Simulation summary

Formula & System & Functional & Remark & Result \\
\hline
one W interstitial in hydrogenated amorphous silicon carbide, a-SiC:H, at 42% H & q = 0, mean over supercells & r2SCAN meta-GGA & the glass is a bond-switching model; an electronic state is unsure; a saddle is unconfirmed & net spin moment (at the transition state of migration) 0.7 μB; distance from W to its nearest atom (at the transition state of migration) 1.68 Å; strain energy of the glass (at the transition state of migration) 14.40 eV \\
Si on Hf's site near the interface of Hf0.5Zr0.5O2/SiO2 on Si(001) & 0.8 Å into the amorphous SiO2 from interface 2, the first interface of SiO2 with Hf0.5Zr0.5O2, at a site bonded to 5 O & HSE06 hybrid DFT & one site in one model & net spin moment (charge state 0) 0.00 μB; length of the Si atom's shortest bond, to O (charge state 0) 1.615 Å; intrinsic atomic orbital (IAO) charge of the Si atom (charge state 0) 1.80 e \\
N vacancy near the SiO$_2$/polar-GaN interfaces & GaN side of interface 2, the N-face (000$\bar{1}$) of GaN facing SiO$_2$, 3.2 Å in, 4 Ga neighbours & HSE06 hybrid DFT & one site in one model & net spin moment (charge state +1) 0.00 μB; shortest distance across the vacancy, Ga-Ga (charge state +1) 3.03 Å \\
O vacancy near the interface of HfO$_2$/SiO$_2$ on the Si(001) substrate & d = 0.9 Å on the amorphous HfO$_2$ side of interface 3 (second SiO$_2$/HfO$_2$ interface), bonded to 2 Hf and 1 Si & HSE06 hybrid DFT & one site in one model & net spin moment (charge state +1) 1 μB; shortest distance across the vacancy, Si-Hf (charge state +1) 3.49 Å; largest Hirshfeld spin of one atom, on Si (charge state +1) 0.53 μB \\
Te on Si's site near the interface of pseudomorphic Si0.75Ge0.25 on Si(001) & distance from interface 1 into Si$_{0.75}$Ge$_{0.25}$ = 2.1 Å, 4 bonds to Si & HSE06 hybrid DFT & one site in one model & net spin moment (charge state +1) 1 μB; length of the Te atom's shortest bond, to Si (charge state +1) 2.636 Å; intrinsic atomic orbital (IAO) charge of the Te atom (charge state +1) 0.30 e; largest Hirshfeld spin of one atom, on Si (charge state +1) 0.09 μB \\
•Si≡N3 defect near the Si$_3$N$_4$/GaN(1$\bar{1}$00) interface & distance from interface 2 into the amorphous Si$_3$N$_4$: 5.0 Å & HSE06 hybrid DFT & one site in one model & net spin moment (charge state +1) 0.00 μB; length of the Si atom's shortest bond, to N (charge state +1) 1.701 Å; intrinsic atomic orbital (IAO) charge of the Si atom (charge state +1) 1.48 e \\
one Cl atom on suspended h-BN monolayer with 6 O atoms substituted at the rim of a four-atom vacancy made of one N and its three neighbours & at the maximum of the minimum-energy path through the sheet & HSE06-D3(BJ) on r2SCAN+rVV10 geometries & - & net spin moment 1 μB; calculated gap between the filled and empty levels at Γ (in a periodic sheet of 68 atoms) 2.33 eV \\
O on C's site with added H near the interface of nitrided SiO2 on the polar faces of 4H-SiC & interface 1, nitrided SiO$_2$ against the Si face ((0001)) of 4H-SiC, 0.9 Å into the 4H-SiC & HSE06 hybrid DFT & one site in one model & net spin moment (charge state +1) 0.00 μB \\
interstitial H near the interface of amorphous HfO2 on monolayer MoS2 & 0.5 Å into the amorphous HfO2 from interface 2, bonded to 1 O at charge +1, bonded to 1 Hf at charge -1 & HSE06+D3(BJ) & one site in one model & net spin moment (charge state -1) 0.00 μB; length of the H atom's shortest bond, to Hf (charge state -1) 1.947 Å; intrinsic atomic orbital (IAO) charge of the H atom (charge state -1) -0.40 e \\
interstitial Si near the interface of SiO2 on Si3N4 & 1.8 Å into the amorphous SiO2 from interface 1, bonded to 1 N + 2 O + 1 Si at charge +2, bonded to 2 O + 2 Si at charge 0 & HSE06 hybrid DFT & one site in one model; the defect moves or rebonds away from this site & net spin moment (charge state 0) 0.00 μB; length of the Si atom's shortest bond, to O (charge state 0) 1.612 Å; intrinsic atomic orbital (IAO) charge of the Si atom (charge state 0) 0.79 e \\
Zn_i point defect near the interface of a-HfO$_2$ on a-InGaZn$_4$O$_7$ & 1.0 Å into the amorphous InGaZn4O7 from interface 2, bonded to 4 O at charge +2 & HSE06 hybrid DFT & one site in one model; the defect moves or rebonds away from this site & net spin moment (charge state +2) 0.00 μB; length of the Zn atom's shortest bond, to O (charge state +2) 1.929 Å; intrinsic atomic orbital (IAO) charge of the Zn atom (charge state +2) 1.49 e \\
one Br atom on suspended 1H-WSe$_2$ monolayer with a closest-spaced top–bottom pair of Se vacancies & at the maximum of the minimum-energy path through the sheet & HSE06-D3(BJ) on r2SCAN+rVV10 geometries & bonds of the sheet break open; new bonds form within the sheet; an electronic state is unsure & net spin moment 1 μB; calculated gap between the filled and empty levels at Γ (in a periodic sheet of 79 atoms) 0.60 eV \\
H_i point defect near the interface of a-Al$_2$O$_3$ on a-Si$_3$N$_4$ & 0.5 Å deep in the amorphous Al$_2$O$_3$ measured from interface #2, number of bonds: 1 to O for charge +1 e, 2 to Al for charge -1 e & HSE06 hybrid DFT & one site in one model; its depth differs with its charge & net spin moment (charge state -1) 0.00 μB; length of the H atom's shortest bond, to Al (charge state -1) 1.538 Å; intrinsic atomic orbital (IAO) charge of the H atom (charge state -1) -0.28 e \\
an In dangling bond (backed by two P and one O) with added H near the interface of Al2O3 on In-terminated InP(001) & 0.3 Å into the InP from interface 2, the lower cation-terminated (001) face of InP against Al2O3 & HSE06 hybrid DFT & one site in one model & net spin moment (charge state 0) 0.00 μB \\
O vacancy in the interfacial region between Al$_2$O$_3$ and the As-terminated GaAs(001) substrate & in amorphous Al$_2$O$_3$, 1.8 Å from interface 1, where the upper (001) face of GaAs, terminated by As, meets Al$_2$O$_3$, with 3 bonds to Al & HSE06 hybrid DFT & one site in one model & net spin moment (charge state -2) 0.00 μB; shortest distance across the vacancy, Al-Al (charge state -2) 2.63 Å \\
nitrogen substituting for oxygen near the interface of amorphous HfO$_2$ on amorphous InGa$_3$Zn$_2$O$_8$ & site in the amorphous InGa$_3$Zn$_2$O$_8$ film, 0.1 Å off interface 1, bonds to 2 hafnium and 1 indium & HSE06 hybrid DFT & one site in one model & net spin moment (charge state +3) 2 μB; length of the N atom's shortest bond, to O (charge state +3) 1.229 Å; intrinsic atomic orbital (IAO) charge of the N atom (charge state +3) -0.16 e; largest Hirshfeld spin of one atom, on N (charge state +3) 1.01 μB \\
O_i point defect near the interface of a-ZrO$_2$ on a-Al$_2$O$_3$ & interface 2, depth 2.6 Å into a-Al$_2$O$_3$, CN(Al) = 2 and CN(O) = 1 for charge +2, CN(Al) = 3 for charge -2 & HSE06 hybrid DFT & one site in one model; the defect moves or rebonds away from this site; its depth differs with its charge & net spin moment (charge state -1) 1 μB; length of the O atom's shortest bond, to Al (charge state -1) 1.800 Å; intrinsic atomic orbital (IAO) charge of the O atom (charge state -1) -0.89 e; largest Hirshfeld spin of one atom, on O (charge state -1) 0.72 μB \\
O vacancy plus N close to the interface between monoclinic-phase HfO$_2$(001) and amorphous SiO$_2$ & 0.7 Å from interface 1, on the monoclinic HfO$_2$ side & HSE06 hybrid DFT & one site in one model & net spin moment (charge state +5) 0.00 μB; length of the N atom's shortest bond, to O (charge state +5) 1.210 Å; intrinsic atomic orbital (IAO) charge of the N atom (charge state +5) 0.38 e \\
In in place of Si near the interface of amorphous SiO$_2$ atop amorphous InGaZnO$_4$ in model 2 & within a-SiO$_2$, 0.3 Å beyond interface 1, first shell of 4 O & HSE06 hybrid DFT & one site in one model & net spin moment (charge state +1) 0.00 μB; length of the In atom's shortest bond, to O (charge state +1) 2.002 Å; intrinsic atomic orbital (IAO) charge of the In atom (charge state +1) 1.31 e \\
O vacancy with added H and F near the interface of orthorhombic Hf0.5Zr0.5O2(100) on amorphous SiO2 & 0.3 Å beyond interface 1, inside orthorhombic Hf$_{0.5}$Zr$_{0.5}$O$_2$ & HSE06 hybrid DFT & one site in one model & net spin moment (charge state +1) 1 μB; largest Hirshfeld spin of one atom, on Zr (charge state +1) 0.64 μB \\
interstitial H near the interface of ZrO2/SiO2 on Si(001) & 2.7 Å into the amorphous SiO2 from interface 3, the second interface of SiO2 with ZrO2, bonded to 1 O at charge +1, bonded to 1 Si at charge -1 & HSE06 hybrid DFT & one site in one model & net spin moment (charge state +1) 0.00 μB; length of the H atom's shortest bond, to O (charge state +1) 0.975 Å; intrinsic atomic orbital (IAO) charge of the H atom (charge state +1) 0.40 e \\
4H-decorated Si vacancy near the Si$_3$N$_4$/Si(001) interface & located in Si, interface 1 at a distance of 1.2 Å & HSE06 hybrid DFT & one site in one model; its depth differs with its charge & net spin moment (charge state +2) 0.00 μB \\
single N atom on free-standing single-layer 1H-WS$_2$ with a monovacancy in the upper S plane & arriving from the lower side, at its landing site & HSE06-D3(BJ) on r2SCAN+rVV10 geometries & - & net spin moment 1 μB; calculated gap between the filled and empty levels at Γ (in a periodic sheet of 80 atoms) 1.51 eV \\
H interstitial adjacent to the Ga-terminated GaAs(001)/HfO$_2$ interface & 2.5 Å into the GaAs from interface 2, the lower cation-terminated (001) face of GaAs against HfO2, bonded to 1 As at charge +1, bonded to 1 Ga at charge -1 & HSE06 hybrid DFT & one site in one model & net spin moment (charge state 0) 1 μB; length of the H atom's shortest bond, to Ga (charge state 0) 1.669 Å; intrinsic atomic orbital (IAO) charge of the H atom (charge state 0) -0.08 e; largest Hirshfeld spin of one atom, on As (charge state 0) 0.44 μB \\
one Br atom on free-standing graphene with a 55-77 Stone-Wales defect & at the maximum of the minimum-energy path through the sheet & HSE06-D3(BJ) on r2SCAN+rVV10 geometries & bonds of the sheet break open & net spin moment 1 μB \\
germanium dangling bond with three germanium neighbors after hydrogen addition, close to the interface of SiO$_2$ with Ge(001) & located in Ge, interface 2 at a distance of 1.0 Å & HSE06 hybrid DFT & one site in one model & net spin moment (charge state 0) 0.00 μB \\
nitrogen substituting for oxygen near the interface of amorphous Al$_2$O$_3$ on amorphous InGaZnO$_4$ & distance to interface 2 = 2.7 Å, in a-InGaZnO$_4$, nearest neighbors 1 × Ga, 2 × In, 1 × Zn & HSE06 hybrid DFT & one site in one model; the defect moves or rebonds away from this site & net spin moment (charge state +4) 1 μB; length of the N atom's shortest bond, to O (charge state +4) 1.287 Å; intrinsic atomic orbital (IAO) charge of the N atom (charge state +4) 0.15 e; largest Hirshfeld spin of one atom, on N (charge state +4) 0.52 μB \\
missing O atom with H added, near the boundary of amorphous Al$_2$O$_3$ on amorphous SiO$_2$ & distance from interface 1 into the amorphous Al$_2$O$_3$: 5.2 Å & HSE06 hybrid DFT & one site in one model & net spin moment (charge state 0) 1 μB; length of the H atom's shortest bond, to Al (charge state 0) 1.828 Å; intrinsic atomic orbital (IAO) charge of the H atom (charge state 0) -0.28 e; largest Hirshfeld spin of one atom, on Al (charge state 0) 0.24 μB \\
an N vacancy with added H near the interface of Si3N4 on the polar faces of Al0.25Ga0.75N & 1.4 Å into the Al0.25Ga0.75N from interface 1, the metal face, (0001), of Al0.25Ga0.75N against Si3N4 & HSE06 hybrid DFT & one site in one model & net spin moment (charge state -1) 1 μB; length of the H atom's shortest bond, to Ga (charge state -1) 1.642 Å; intrinsic atomic orbital (IAO) charge of the H atom (charge state -1) -0.14 e; largest Hirshfeld spin of one atom, on Ga (charge state -1) 0.21 μB \\
In on Hf's site near the interface of amorphous HfO2 on amorphous In2O3 & 0.4 Å into the amorphous HfO2 from interface 1, at a site bonded to 6 O & HSE06 hybrid DFT & one site in one model & net spin moment (charge state 0) 1 μB; length of the In atom's shortest bond, to O (charge state 0) 2.098 Å; intrinsic atomic orbital (IAO) charge of the In atom (charge state 0) 1.23 e; largest Hirshfeld spin of one atom, on O (charge state 0) 0.58 μB \\
near-interface As vacancy complexed with 2 H atoms at Al$_2$O$_3$/cation-terminated In$_{0.5}$Ga$_{0.5}$As(001) & 2.0 Å into In$_{0.5}$Ga$_{0.5}$As from interface 1 (cation-terminated top (001) face of In$_{0.5}$Ga$_{0.5}$As, in contact with Al$_2$O$_3$) & HSE06 hybrid DFT & one site in one model & net spin moment (charge state -1) 0.00 μB \\
near-interface V_Si under pseudomorphic Ge on the (001) face of Si & Si side of interface 1, 7.5 Å in, site bound to 4 Si & HSE06 hybrid DFT & one site in one model & net spin moment (charge state -1) 1 μB; shortest distance across the vacancy, Si-Si (charge state -1) 2.75 Å; largest Hirshfeld spin of one atom, on Si (charge state -1) 0.25 μB \\